Computed values

Sr3Si8P14 (space group P21/c) / r2SCAN / stiffness matrix element C$_{46}$: -7.1 GPa
Y$_3$Pd$_2$Al (space group P4/mmm, tetragonal) / r2SCAN / stiffness matrix element C$_{11}$: 126 GPa / stiffness matrix element C$_{12}$: 57.3 GPa / stiffness matrix element C$_{13}$: 67.9 GPa / stiffness matrix element C$_{33}$: 103 GPa / stiffness matrix element C$_{44}$: 36.1 GPa / stiffness matrix element C$_{66}$: 43.4 GPa
NiMoO4 (space group Cmcm) / r²SCAN+U / stiffness matrix element C$_{11}$: 205 GPa / stiffness matrix element C$_{12}$: 57.6 GPa / stiffness matrix element C$_{13}$: 52.2 GPa / stiffness matrix element C$_{22}$: 116 GPa / stiffness matrix element C$_{23}$: 37.7 GPa / stiffness matrix element C$_{33}$: 100 GPa
Zr$_6$NS (space group R32, rhombohedral) / r2SCAN / stiffness matrix element C$_{11}$: 200 GPa / stiffness matrix element C$_{12}$: 88.9 GPa / stiffness matrix element C$_{13}$: 92.0 GPa / stiffness matrix element C$_{33}$: 177 GPa / stiffness matrix element C$_{44}$: 46.7 GPa / stiffness matrix element C$_{14}$: -11.5 GPa